Task: estimate the r2SCAN+SOC result for ZrNbAs (I4/mmm, No. 139).
Answer: density of states within about 0.2 eV of the Fermi level 0.511 states/eV per atom

Task: estimate the r2SCAN+rVV10 result for CoNi2Ga (P4/mmm, No. 123) (-3% uniaxial strain along [001]).
Answer: density of states within about 0.2 eV of the Fermi level 0.594 states/eV per atom, mean Fermi velocity 2.871 10⁵ m/s, spin polarisation near the Fermi level -63.20 %, largest spin moment on one atom 1.790 μB, energy relative to the unstrained cell 4.372 meV/atom and uniaxial stress, positive in tension -3.873 GPa

Task: estimate the WC result for ZnNiH3 (Pm-3m, No. 221).
Answer: density of states within about 0.2 eV of the Fermi level 0.293 states/eV per atom

Task: estimate the BLYP result for NbVW (P4/nmm, No. 129).
Answer: density of states within about 0.2 eV of the Fermi level 1.060 states/eV per atom

Q: What does HSE06 give for SnGeTe (P4/nmm, No. 129)?
A: The density of states within about 0.2 eV of the Fermi level is 0.314 states/eV per atom.

Q: What does M11-L give for GaB3As3Sb (Cm, No. 8)?
A: The density of states within about 0.2 eV of the Fermi level is 0.044 states/eV per atom.

Task: estimate the rMS-RPBEl result for RhPt2Zn (P4/mmm).
Answer: density of states within about 0.2 eV of the Fermi level 0.751 states/eV per atom and mean Fermi velocity 4.523 10⁵ m/s

Q: What does OFR2 give for ScAu2Sb (P4/mmm)?
A: The density of states within about 0.2 eV of the Fermi level is 0.389 states/eV per atom and the mean Fermi velocity is 5.948 10⁵ m/s.